Simulation summary

Task: estimate the r2SCAN, against HSE06's band edges result for F on N's site in GaAlN2 (R3m).
Answer: depth of the donor charge transition level from the CBM 1.20 eV and deepest-level depth for F 1.20 eV

Q: What does r2SCAN+rVV10 give for trigonal Zr₃Th₂CsN₆ (P3̄m1, trigonal)?
A: The calculated density is 8.60 g/cm³, the E_compound − E_competing phases is 158 meV/atom, the E_coh is 6.66 eV per atom and the DOS(EF) is 0.26 per eV per atom.

Task: estimate the DFT-r2SCAN result for SrLa9Al2N8 (P4mm).
Answer: bulk elastic modulus 86 GPa

Q: What does DFT-r2SCAN give for monoclinic PaYO₄ (C2/m, monoclinic) (remark: without LO-TO splitting)?
A: The highest optical phonon frequency at Γ is 658 1/cm.

Q: What does DFT-r2SCAN give for La2RuRhGe2 (P-4m2)?
A: The cell volume per atom is 22.1 Å^3/atom.

Task: estimate the DFT-r2SCAN result for tetragonal Au₄Ti₄C₃ (P4/mmm, tetragonal).
Answer: bulk elastic modulus 180 GPa

Task: estimate the r2SCAN+rVV10 result for the (131) surface of LaWB4 (Cmmm).
Answer: E_surf 2.43 J/m²

Task: estimate the DFT-r2SCAN result for rhombohedral ReTaO₆ (R3, rhombohedral).
Answer: calculated density 7.11 g/cm³, E_compound − E_competing phases 17 meV/atom and E_coh 6.33 eV per atom

Q: What does DFT-r2SCAN give for triclinic TcY₆CaSi₈O₂₈ (P1, triclinic) (remark: the magnetic order is undecided)?
A: The total magnetic moment per atom is 0.07 Bohr magnetons per atom.

Task: estimate the r2SCAN+rVV10 result for monoclinic GaIn₆GdSe₂₀ (P2₁, monoclinic).
Answer: cell volume per atom 28.2 Å^3/atom

Task: estimate the r2SCAN+rVV10 result for rhombohedral PtBaRa (R3̄m, rhombohedral).
Answer: E_form -0.63 eV per atom

Q: What does DFT-r2SCAN give for cubic Zn₄Ir₄Ba₃ (I4̄3m, cubic)?
A: The E_form is -0.34 eV per atom.

Task: estimate the DFT-r2SCAN result for the (112̄3) surface plane of Chevrel-phase Mo₃Te₄.
Answer: electron work function 5.15 eV

Task: estimate the HSE06+D3 result for triclinic As₁₅Te₂S₁₆Br₁₅ (P1, triclinic).
Answer: E_form -0.25 eV per atom

Task: estimate the DFT-r2SCAN result for monoclinic Th₃Y₂N₆ (C2/m, monoclinic).
Answer: calculated density 8.10 g/cm³, E_compound − E_competing phases 205 meV/atom and E_coh 6.66 eV per atom

Task: estimate the r2SCAN+U+rVV10 result for TiGe6NbMoF24 (P1).
Answer: calculated Eg 2.95 eV